Calculated properties

Compound  Case  Theory  Remark  Result
the gas-phase reaction SiCl3(NEt2) → SiCl3 + NEt2  -  PBE0-D3(BJ)  not checked against measurements  bond dissociation enthalpy at 298 K 383.0 kJ/mol; reaction entropy at 298 K and 1 bar 191 J/(mol K)
amorphous In-Ga-Zn oxide (In:Ga:Zn = 1:1:2)  Ga atom (with a share of the trapped electrons; neighbours O at 1.84, 1.89 and 1.98 Å; nearest metal Zn at 2.45 Å; 2.1 Å from the defect) at an O vacancy (charge 0; the missing O was bonded to 1 In, 1 Ga and 2 Zn; nearest metals Zn at 1.8 Å, Ga at 2.1 Å, In at 2.5 Å, Zn at 2.6 Å and Zn at 2.9 Å)  LAK ΔSCF on r2SCAN geometries  not checked against measurements; a learned potential made the glass  core-level Ga 2p binding-energy shift (relative to its element's mean in the defect-free film) -0.80 eV
c-BN  Ti interstitial  r2SCAN meta-GGA  this charge state isn't settled  Bader charge of the Ti atom (defect charge +1) 1.35 e
gaseous ZrF3  name: zirconium trifluoride  ωB97M-V//ωB97X-D3(BJ)  -  Zr 4d share of the orbital emptied by vertical ionization 61 %; Zr 5s share of the orbital emptied by vertical ionization 33 %; root-mean-square radius of the orbital emptied by vertical ionization 1.6 Å
reaction ZnH(NiPr2)(g) + e⁻ → ZnH(g) + NiPr2⁻(g)  -  PBE0-D3(BJ)//ωB97X-D3(BJ)  not checked against measurements  thermochemical threshold energy at 0 K 2.30 eV
C-type Y2O3  Ta interstitial  r2SCAN meta-GGA  the spin is unsure; a lower state may be missing  unpaired electrons (charge -1) 0.0; local moment on the Ta atom (charge +4, in its PAW sphere) 0.51 μB; local moment on the Ta atom (charge +3, in its PAW sphere) 1.10 μB; local moment on the Ta atom (charge +2, in its PAW sphere) 1.63 μB; local moment on the Ta atom (charge +1, in its PAW sphere) 1.04 μB; local moment on the Ta atom (charge 0, in its PAW sphere) 0.43 μB
tetragonal LaC2  -  r2SCAN + Boltzmann transport with electron-phonon scattering  this method missed its lab check on Hall coefficients for a constant mean free path  ordinary weak-field Hall coefficient at 295 K (negative if electron-like) (field along a) -3.20 ×10⁻¹⁰ m³/C; ordinary weak-field Hall coefficient at 295 K (negative if electron-like) (field along c) -2.51 ×10⁻¹⁰ m³/C; ordinary weak-field Hall coefficient at 295 K (negative if electron-like) (averaged over directions) -2.97 ×10⁻¹⁰ m³/C; phonon-limited Hall mobility at 295 K (from the means over directions) 19 cm²/(V s)
a-InGaZnO4  Ga atom (neighbours O at 1.80, 1.86, 1.86 and 1.92 Å; nearest metal Ga at 2.72 Å; 2.75 Å from the defect) at an O vacancy (charge +2; the missing O was bonded to 2 Ga and 1 Zn; nearest metals Ga at 1.6 Å, Zn at 1.9 Å, Zn at 2.5 Å, Ga at 2.8 Å and Zn at 3.1 Å)  HSE06 on r2SCAN geometries  such values missed their lab check; a learned potential made the glass; includes a lasting rearrangement of the glass  quadrupole coupling C_Q of ⁷¹Ga 19.7 MHz; field-gradient asymmetry η 0.70
aqueous cleavage of the Si-O bond of SiF3-OSi(CH3)3 (a cluster model of a silylated oxide or low-k film) by water  pure water, 3 explicit water molecules added, via the associative pathway  ωB97M-V/C-PCM//B3LYP-D4  this method missed its lab check; the change with temperature is unreliable; a lower path may exist  log10 of the Eyring rate per bond in s⁻¹ (80 °C, in pure water) -0.2; log10 of the Eyring rate per bond in s⁻¹ (160 °C, in pure water) 0.9
beta-Ga2O3  S incorporated on the O sublattice, threefold-coordinated O site with two octahedral Ga neighbors, neutral charge state, defect concentration 1×10²⁰ cm⁻³  r2SCAN + T-matrix and Boltzmann transport  this method missed its lab check  mean phonon-defect scattering rate from the force-constant change alone (1.5 THz) 0.36 ns⁻¹; mean phonon-defect scattering rate from the force-constant change alone (2 THz) 1.7 ns⁻¹; mean phonon-defect scattering rate from the force-constant change alone (3 THz) 11 ns⁻¹; mean phonon-defect scattering rate from the force-constant change alone (4 THz) 44 ns⁻¹; mean phonon-defect scattering rate from the force-constant change alone (6 THz) 48 ns⁻¹
regular In–O bond near the amorphous Al2O3/bixbyite In2O3(001) heterojunction  0.6 Å into the bixbyite In2O3 from interface 2, total charge 0, reaction: In-O + H2O → In-OH + H-O  RPBE + transition-state theory with a kT/h prefactor  one path at one site in one model; the reactants have a lower arrangement; not checked against measurements  log10 of the zero-point-corrected forward rate per second (at 125 °C) 6.6; log10 of the zero-point-corrected forward rate per second (at 400 °C) 9.4
cleavage of the Y-O bond in Y(OH)2(H2O)-OSi(OH)3 (a model cluster for Y silicate) by aqueous HF  extra explicit waters: 3, etchant: 1 M, path: new group binds to the metal first  ωB97M-V/SMD//B3LYP-D4  this method missed its lab check; the metal has fewer neighbors than in many solids, so may react far more easily than its film; the metal may hold too few waters; ωB97M-V's barriers on metals are below measured ones; forms with a further bridge, which can be much lower, were left out  Gibbs energy barrier at 25 °C (largest rise from the reactants or any minimum reached first) 46.1 kJ/mol; log10 of the Eyring rate per bond in s⁻¹ (25 °C, 1 mol/L of etchant) 4.7
gas-phase dissociative ionization e⁻ + YCl2(OMe) → YCl2 + OCH3⁺ (rearranged) + 2 e⁻  -  r2SCAN-D4//ωB97X-D3(BJ)  not checked against measurements  thermochemical threshold energy at 0 K 12.30 eV
H-covered GaP(001)-2×2  reaction H* → H(g) (desorption of a radical) at a surface P atom, one H adsorbed on each dimer, 1.18 nm² slab cell  RPBE//r2SCAN+rVV10  not checked against measurements  desorption energy 3.25 eV
gas-phase dissociative electron attachment e⁻ + GeCl3(OPh) → GeCl3⁻ + OPh  -  B2GP-PLYP-D3(BJ)//ωB97X-D3(BJ)  not checked against measurements; spin-contaminated  thermochemical threshold energy at 0 K -0.70 eV
w-Al0.75Sc0.25N with 6.25% Si and 2.08% compensating vacancies on the cation sublattice  unstressed, disorder represented by a single Al32Sc12Si3N48 quasirandom cell  r2SCAN+rVV10  this method missed its lab check  optical permittivity perpendicular to c 4.80; optical permittivity along c 5.02
gaseous Te(NEtMe)2  -  PBE0-D3(BJ)  -  Te-N distance (centre to ligand) 2.003 Å; intrinsic atomic orbital charge on the central Te 0.59 e; Bader charge on the central Te 0.92 e
reaction TiI2(a) → TiI(a) + I(a) on Al-terminated γ-TiAl(110)  -  rev-vdW-DF2  this method missed its lab check  activation barrier from the adsorbed reactant 0.72 eV
hydroxylated monoclinic ZrO2 (-111) surface with a bridging OH density of 4.5 nm⁻²  reaction [C4H10O3P]H* + Hf(NMe2)4 → [C4H10O3P]Hf(NMe2)3* + HNMe2 (Hf(NMe2)4 = tetrakis(dimethylamido)hafnium) at a full inhibitor layer of butylphosphonic acid (bound by BuPO3H2 + OH* → PC4H10O3* + H2O; 4.5 per nm²), less one molecule per cell,, 1.33 nm² of surface per supercell  optB88-vdW//r2SCAN+rVV10  not checked against measurements; the reference layer relaxed to a lower form; the top may be a constrained point on the way into the layer  transition-state energy (relative to the separated reactants) -1.04 eV
gaseous Mo(C4H6)(CO)3  name: (butadiene)tricarbonylmolybdenum  ωB97M-V//ωB97X-D3(BJ)  -  change in the cation's energy on relaxing from the neutral's geometry -0.34 eV; change in the anion's energy on relaxing from the neutral's geometry -0.27 eV
H-covered 4H-SiC(000-1) with bilayer steps, apart from the reacting sites  reaction H(g) + CH3* → CH4(g) (abstraction by a radical) at a surface Si atom at a step's edge, neighbouring Si capped by H, 2.62 nm² simulation cell  r2SCAN+rVV10  not checked against measurements  reaction energy (from the separated reactants to the separated products) -1.15 eV
amorphous HfO2 with 6.7 OH/nm²  reaction O-H* + Ru(tmm)(CO)3 → O-Ru(CO)3(tmm·H)* (Ru(tmm)(CO)3 = tricarbonyl(trimethylenemethane)ruthenium) at a full inhibitor layer of 3-hexyne (bound by hexyne + H* → C6H11*; 2.5 per nm²), 1.19 nm² surface unit cell, gas-phase pressure of 10 Pa  transition-state theory on ωB97M-V//r2SCAN+rVV10  not checked against measurements; one patch of a glass that a learned potential made; the product can fall back, so it assumes a further step that takes 1 s; with estimated vibrations  log10 of the net rate per site in s⁻¹, ignoring competing reactions (150 °C) -26.8; log10 of the net rate per site in s⁻¹, ignoring competing reactions (250 °C) -22.1; log10 of the net rate per site in s⁻¹, ignoring competing reactions (350 °C) -19.2
I2 adsorbed on the (10-12) facet of TaSi2 with Si as the terminating layer  -  r2SCAN+rVV10//rev-vdW-DF2  the same calculation in rev-vdW-DF2 missed its lab check  adsorption energy (negative if bound) -0.73 eV; formation energy (against HI(g) and H2(g)) -0.63 eV
N on Se's site beside a vacancy of Se in the same plane in free-standing monolayer 2H-WSe2  -  dielectric-dependent range-separated hybrid r2SCAN  such values missed their lab check  transition level above valence band (+1/0) 0.12 eV; transition level below conduction band (+1/0) 2.46 eV; transition level relative to the vacuum level (+1/0) -5.65 eV; transition level above valence band (0/-1) 1.02 eV; transition level below conduction band (0/-1) 1.56 eV; transition level relative to the vacuum level (0/-1) -4.75 eV